Calculated properties

r2SCAN+rVV10 run on C14H15BrO4S (space group P-1) finished: mean Bader basin volume (C) = 9.4 Å³, mean Bader basin volume (H) = 6.4 Å³, mean Bader basin volume (O) = 16.6 Å³, mean Bader basin volume (S) = 15.9 Å³, mean Bader basin volume (Br) = 37.3 Å³
r2SCAN+rVV10 run on C21H48N3NaZn (space group P1) finished: mean Bader basin volume (Na) = 9.7 Å³, mean Bader basin volume (Zn) = 15.4 Å³, mean Bader basin volume (C) = 8.7 Å³, mean Bader basin volume (N) = 11.5 Å³, mean Bader basin volume (H) = 7.3 Å³
DFT (r2SCAN) run on SrBiGaO5 (space group C2/c) finished: mean Bader basin volume (Sr) = 17.1 Å³, mean Bader basin volume (Bi) = 12.4 Å³, mean Bader basin volume (Ga) = 9.2 Å³, mean Bader basin volume (O) = 15.4 Å³
r2SCAN+rVV10 run on Rb2CdZn2S4 (space group C2/m) finished: mean Bader basin volume (Rb) = 26.7 Å³, mean Bader basin volume (Cd) = 17.4 Å³, mean Bader basin volume (Zn) = 12.8 Å³, mean Bader basin volume (S) = 29.6 Å³
DFT (r2SCAN) run on BaSrAg3 (space group Cmcm) finished: mean Bader basin volume (Ba) = 29.1 Å³, mean Bader basin volume (Sr) = 23.6 Å³, mean Bader basin volume (Ag) = 33.5 Å³
DFT (r2SCAN) run on K2Ca3Si3O10 (space group P-1) finished: mean Bader basin volume (K) = 18.1 Å³, mean Bader basin volume (Ca) = 12.0 Å³, mean Bader basin volume (Si) = 2.8 Å³, mean Bader basin volume (O) = 16.4 Å³
DFT (r2SCAN) run on CaRh3Ge7 (space group R-3c) finished: mean Bader basin volume (Ca) = 12.8 Å³, mean Bader basin volume (Rh) = 18.8 Å³, mean Bader basin volume (Ge) = 16.5 Å³
DFT (r2SCAN) run on Y2Zn2Ge3 (space group Cmcm) finished: mean Bader basin volume (Y) = 16.4 Å³, mean Bader basin volume (Zn) = 15.9 Å³, mean Bader basin volume (Ge) = 25.0 Å³